Simulation summary

Compound & Symmetry & Functional & Result \\
\hline
Li3Au & Fm-3m & LDA & minimum optical phonon frequency ω$_{min}$ at the Γ point (imaginary modes negative) 205.8 1/cm \\
Al$_2$PAs & Cm & PET-OMAD-S (machine-learned potential) & bulk modulus B 76 GPa \\